InGaZnO4 with an amorphous structure, Zn atom (with a share of the trapped electrons; neighbours O at 1.99, 1.99 and 2.19 Å; nearest metal In at 2.55 Å; 1.61 Å from the defect) at an O vacancy holding one H (charge -1; as H on metal; the missing O was bonded to 3 In and 1 Zn; nearest metals Zn at 1.6 Å, In at 1.9 Å, In at 2.4 Å, In at 2.4 Å and Ga at 3.5 Å) by HSE06 on r2SCAN geometries (remark: such values missed their lab check; a learned potential made the glass; metals trap two of the electrons, and in HSE06 such forms are almost never as stable as charge +1) => ⁶⁷Zn quadrupole coupling constant (C_Q) 27.6 MHz, EFG asymmetry parameter η 0.41